Calculated properties

the (11-20) BeLiAs surface [P6_3mc] (3.8 Å slab) was studied in DFT-HSE06, where its mean distance to the closest neighbouring atom equals 2.256 angstrom, its slab thickness between the outermost nuclei equals 2.506 angstrom and its shortest interatomic contact equals 2.193 angstrom.

Within DFT-r2SCAN, a substitutional Pb impurity at the Al site (Pb_Al) in Al3NiTa2 [R-3m] (1 of 12 replaced) is found to have a lattice parameter along the a axis of 5.128 angstrom, a c-axis length of 11.83 angstrom, an average bond length at the dopant site (6 nearest neighbors) of 2.632 angstrom and a per-atom volume change ΔV/V0 of 2.630 %.

Within DFT-r2SCAN, a substitutional Te impurity at the Br site (Te_Br) in a sheet of Sr2SeBr2 (1 of 14 replaced) is found to have a total spin moment per cell of 1 μ_B and a largest single-site spin moment (m_max) of 0.660 μ_B.

Within r2SCAN+D3(BJ)-ATM+SOC, a substitutional Zr impurity at the Ti site (Zr_Ti) in SnZnTi2 [I4/mmm] (1 of 18 replaced) is found to have a density of states N(E) averaged over approximately EF ± 0.4 eV of 0.702 states/eV per atom.

Within GFN1-xTB (tight binding), a substitutional S impurity at the Se site (S_Se) (3-fold site) in CuPt4Se8 [R-3m] (1 of 16 replaced) is found to have a density of states N(E) averaged over approximately EF ± 0.4 eV of 0.364 states/eV per atom.

A neutral La self-interstitial (La_i) in LaCa6Te8 [I4/mmm] (30-site supercell) was studied in TM, where its density of states N(E) averaged over approximately EF ± 0.4 eV equals 0.170 states/eV per atom.

A (0001) film of CrAl3 (about 9 Å thick, with Ga for the outermost Al) was studied in HSE12s, where its density of states N(E) averaged over approximately EF ± 0.2 eV equals 0.257 states/eV per atom, its spin polarisation of the electronic states near the Fermi level equals -38.13 % and its largest single-site spin moment (m_max) equals 3.768 μ_B.

Within DFT-HSE06, a substitutional Cd impurity at the Bi site (Cd_Bi) in Bi2VHf6 [P31m] (1 of 6 replaced) is found to have a ΔE_sub of 0.9 eV.